Compound; Symmetry; System; Theory; Remark; Result
monoclinic Ge7SbSi16; No. 6; intermediate pair configuration; DFT-HSE06; doubtful: it includes the strain energy of another functional's geometry; pair binding energy (negative = bound) 0.190 eV
rhombohedral In2S2Se; No. 166; ultrathin sheet, 1-layer slab; HSE06+D3; -; m_e* 0.24 mₑ